Computed values

According to r2SCAN-D4//ωB97X-D3(BJ), the gas-phase ion-pair formation e⁻ + Si(O)MeCl → SiMeCl⁺ + O⁻ + e⁻ (remark: not checked against measurements) has a thermochemical threshold energy at 0 K of 13.11 eV. According to r2SCAN-D4//ωB97X-D3(BJ), the gas-phase ion-pair formation e⁻ + MoO2(OH) → MoO2⁺ + OH⁻ + e⁻ (remark: not checked against measurements) has a thermochemical threshold energy at 0 K of 11.89 eV. According to PBE0-D3(BJ)//ωB97X-D3(BJ), the gas-phase ion-pair formation e⁻ + Se(vinyl)2 → Se(vinyl)⁻ + C2H3⁺ + e⁻ (remark: not checked against measurements) has a thermochemical threshold energy at 0 K of 9.69 eV. At the r2SCAN-D4//ωB97X-D3(BJ) level, the ionizing collision of an electron with a free BH2(NH3) molecule producing BH(NH3) + H⁺ + 2e (remark: not checked against measurements; a ground state's spin is unsure) shows a thermochemical threshold energy at 0 K of 17.80 eV. At the B2GP-PLYP-D3(BJ)//ωB97X-D3(BJ) level, the reaction TeCl(SH)(g) + e⁻ → Te(SH)⁻(g) + Cl(g) (remark: not checked against measurements) shows a thermochemical threshold energy at 0 K of 0.56 eV. According to CCSD(T)//ωB97X-D3(BJ), the gas-phase dissociative electron attachment e⁻ + TiCpCl → TiCp⁻ + Cl (remark: not checked against measurements; a ground state's spin is unsure) has a thermochemical threshold energy at 0 K of 4.92 eV. At the ωB97M-V//ωB97X-D3(BJ) level, the gas-phase dissociative ionization e⁻ + GaMe2(iPr) → GaMe(iPr) + CH3⁺ + 2 e⁻ (remark: not checked against measurements) shows a thermochemical threshold energy at 0 K of 12.95 eV. According to B2GP-PLYP-D3(BJ)//ωB97X-D3(BJ), the gas-phase dissociative ionization e⁻ + SiHMe(OEt) → SiHMe⁺ + OEt + 2 e⁻ (remark: not checked against measurements; a structure keeps a stray imaginary mode) has a thermochemical threshold energy at 0 K of 12.02 eV. At the CCSD(T)//ωB97X-D3(BJ) level, the gas-phase dissociative ionization e⁻ + CFClBrI → CFBrI + Cl⁺ + 2 e⁻ shows a thermochemical threshold energy at 0 K of 16.03 eV. According to B2GP-PLYP-D3(BJ)//ωB97X-D3(BJ), the gas-phase dissociative electron attachment e⁻ + 1,4-C6H4(NH2)2 → C6H7N2⁻ (SMILES [NH]c1ccc(N)cc1) + H (parent molecule: 1,4-diaminobenzene) (remark: not checked against measurements) has a thermochemical threshold energy at 0 K of 2.43 eV. At the PBE0-D3(BJ)//ωB97X-D3(BJ) level, the gas-phase dissociative electron attachment e⁻ + SnCl3(OiPr) → SnCl2(OiPr)⁻ + Cl (remark: not checked against measurements) shows a thermochemical threshold energy at 0 K of -0.19 eV. At the B2GP-PLYP-D3(BJ)//ωB97X-D3(BJ) level, dissociative electron ionisation of an isolated SiF molecule into Si⁺, neutral F and 2 outgoing electrons (remark: not checked against measurements) shows a thermochemical threshold energy at 0 K of 14.03 eV. At the PBE0-D3(BJ)//ωB97X-D3(BJ) level, the gas-phase dissociative electron attachment e⁻ + BMe(OMe)2 → BMe(OMe) + OCH3⁻ (remark: not checked against measurements) shows a thermochemical threshold energy at 0 K of 4.10 eV. According to ωB97M-V//ωB97X-D3(BJ), the gas-phase dissociative electron attachment e⁻ + AlF3(PMe3) → AlF2(PMe3) + F⁻ (remark: not checked against measurements) has a thermochemical threshold energy at 0 K of 3.81 eV. At the ωB97M-V//ωB97X-D3(BJ) level, the gas-phase dissociative electron attachment e⁻ + SiFClI2 → SiClI2⁻ + F (remark: not checked against measurements) shows a thermochemical threshold energy at 0 K of 3.06 eV. According to r2SCAN-D4//ωB97X-D3(BJ), the gas-phase dissociative ionization e⁻ + MoCl2Br3 → MoCl2Br2 + Br⁺ + 2 e⁻ (remark: not checked against measurements) has a thermochemical threshold energy at 0 K of 13.25 eV.